First-principles data

HCOOH on unpassivated GaN(10-10), coverage 1.01 per nm², reacted: split into CHO2 (on Ga) and H (on N), 1 O-H bond opened by ωB97M-V//r²SCAN+rVV10 (remark: not checked against measurements; other products may be lower) → reactive adsorption energy from the gas (negative if exothermic) -3.33 eV